First-principles data

PBEsol predicts that TbAl4 [Imma] (remark: doubtful) has an electronic density of states near the Fermi level (within about 0.4 eV) of 1.316 states/eV per atom and a spin polarisation near the Fermi level of -77.36 %. SevenNet-l3i5 (machine-learned potential) gives the (010) surface plane of TaWSi4 [No. 65] (12.0 Å thick layer) a γ_surf of 1.50 J/m2. PBEsol predicts that a substitutional silicon impurity at the arsenic site (site 1 of 2) in TiP-type ZrAs (1 of 16 replaced) has a cell parameter a of 3.778 Å, a c of 12.84 Å, a ⟨d⟩ from the doped site to its 6 NNs of 2.615 Å and a relative change in mean atomic volume of -0.125 %. SCAN predicts that TlPb [No. 166] has an electronic density of states near the Fermi level (within about 0.4 eV) of 0.450 states/eV per atom. PBEsol predicts that a substitutional sulfur impurity at the carbon site in antiperovskite MgCNi3 (1 of 8 replaced) has an electronic density of states near the Fermi level (within about 0.4 eV) of 0.591 states/eV per atom. PET-OMAD-S (machine-learned potential) predicts that a neutral vacant silver site (site 6 of 10) in Ag10Cu2Sn3Sb [No. 6] (32-atom supercell, elemental reference states) has a ΔE_f of 0.38 eV. PBEsol predicts that a substitutional carbon impurity at the boron site in W2B [No. 140] (12.5% C substitution) has an electronic density of states near the Fermi level (within about 0.4 eV) of 0.550 states/eV per atom. r2SCAN predicts that the (11-20) surface of In2NP [P3m1] (7.8 Å film) has a γ_surf of 0.49 J/m2.